With DFT (PBEsol), we obtain for a substitutional copper impurity at the mercury site (next to 1 Se and 3 Te) in Cd1 Hg3 Se1 Te3 (space group Amm2) (1 in 12) a ΔE_sub of 0.45 eV.
With DFT (PBEsol), we obtain for a (100) slab of Sc3 Si1 (space group Pnma) (10.7 Å film) a DOS near EF (about ±0.2 eV) of 1.388 states/eV per atom.
Calculations on the (100) surface of In3Ga2Sn2 (space group C2/m) (5.1 Å film) with PBEsol+D3(BJ) yield a work function of 4.18 eV.
With r2SCAN+rVV10, we obtain for Ca2NiTe4O10Cl2 (space group P-1) a highest spin magnetic moment among all atomic sites of 1.650 Bohr magnetons.
Calculations on F6 Li1 Na1 Te1 (space group P312) with r2SCAN meta-GGA (remark: doubtful: the cell and its end members may not have kept one structure) yield a ΔH_mix relative to Li2TeF6 (P312) and Na2TeF6 (P312) of 28.05 meV/atom.
With r2SCAN meta-GGA, we obtain for the (010) surface of Sc2GaAlN4 (space group C2/m) (7.7 Å film) a surface energy γ of 2.66 J m-2.
Calculations on a neutral copper vacancy in Ag1 Cu4 Ti1 (space group F-43m) (24-atom cell, from the pure elements) with optB86b-vdW (remark: doubtful: it includes the strain energy of another functional's geometry) yield an E_f of 0.88 eV.
Calculations on a substitutional manganese impurity at the copper site (site 1 of 4) in Cu8 In1 Mg3 (space group Cm) (1 in 24) with r2SCAN meta-GGA (remark: doubtful) yield a net μ_spin per cell of 3.451 Bohr magnetons.
Calculations on a substitutional silicon impurity at the titanium site in Au2 Ti1 (space group I4/mmm) (1 in 9) with SevenNet-l3i5 (machine-learned potential) yield a ΔE_sub of 1.67 eV.
With DFT (PBEsol), we obtain for a substitutional mercury impurity at the boron site (site 1 of 4) in Al1 B4 Ga3 N8 (space group P3m1) (25% Hg) (remark: doubtful: the moment doesn't fit the electron count, so bands are partly filled on this k-mesh) a net μ_spin per cell of 0.780 Bohr magnetons and a highest spin magnetic moment among all atomic sites of 0.628 Bohr magnetons.
With OFR2, we obtain for the (100) surface of Ag5Cu3 (space group I4mm) (9.9 Å film) a DOS near EF (about ±0.2 eV) of 0.297 states/eV per atom.
Calculations on cesium hexachloroantimonate (space group R-3) with HSE06 hybrid DFT yield a calculated max. energy gap near EF of 3.375 eV and a calculated gap between the highest occupied and lowest unoccupied levels of 3.355 eV.